PBEsol predicts that a thin film exposing the (112̄0) face of KZnP (about 10 Å thick (on the ordered crystal's own axes)) has a theoretical electronic band gap of 1.1 eV.
HSE06 predicts that the (101̄0) surface plane of CoPd (#164) (6.8 Å film) has a density of states within about 0.2 eV of the Fermi energy of 0.396 states/eV per atom, a spin polarisation in the vicinity of the Fermi level of -37.74 % and a largest local magnetic moment (spin contribution) of 2.279 μB.
HSE06 predicts that neutral Ni on the Mg site in MgNi₄P₂ (#136) (28-atom cell, from the pure elements) (remark: doubtful: it includes the strain energy of another functional's geometry) has a formation energy of 1.2 eV.
SevenNet-0 (machine-learned potential) predicts that the (100) surface plane of Pd₂Cu₂InSn (#107) (7.5 Å film) has an E_surf of 1.0 J/m^2.
HSE06 predicts that a substitutional F impurity at the C site in MAX-phase Mo₂GaC (1 in 8) has a density of states within about 0.4 eV of the Fermi energy of 0.395 states/eV per atom.
HSEsol predicts that Mn substituting for Cu (site 3 of 3) in Ca2Cu4AlGe3 (C222) (1 in 12) (remark: doubtful) has a total magnetic moment per cell of 4.059 μB.
PBEsol gives a substitutional Na impurity at the Sn site in LN-type zinc metastannate (25% Na) a theoretical maximum bandgap in the neighbourhood of the Fermi energy of 1.251 eV and a theoretical occupied-unoccupied gap of 0.000 eV. Experimentally, undoped ZnSnO3 (R3c) has a band gap of 3.4 eV.
PBEsol predicts that a thin film exposing the (110) face of CaMgAuIn (about 12 Å thick (on the ordered crystal's own axes), with Cd for the outermost In) (remark: doubtful) has a density of states within about 0.2 eV of the Fermi energy of 0.596 states/eV per atom.
r2SCAN+SOC predicts that MnMo₅Ru₂C₄N₄ (#8) (middle pair) (remark: doubtful: the cells may differ in a second way, such as a distortion that only some of them made, so their differences needn't come from the stated change) has a pair binding energy (negative = bound) of -0.645 eV.
r2SCAN gives BSi₂P (#122) a Debye temperature ΘD from the average sound velocity of 834.9 K.
MACE-MPA-0 (machine-learned potential) gives the (010) surface plane of Zr₃MoRu₂Si₃ (#38) (5.9 Å film) an E_surf of 2.3 J/m^2.
r2SCAN predicts that a substitutional In impurity at the Zr site (6-fold site) in Zr₃AlC₂ MAX phase (1 in 18) has a cell parameter a of 3.342 Å, a c lattice constant of 19.93 Å, an average distance from the dopant site to its 6 nearest neighbors of 2.467 Å and a change in cell volume per atom of 0.411 %.